crystal; space group; case; functional; density of states within about 0.2 eV of the Fermi level [states/eV per atom]
AuMgBi; C2/m; on the lattice of AgMgBi; PBEsol; 0.314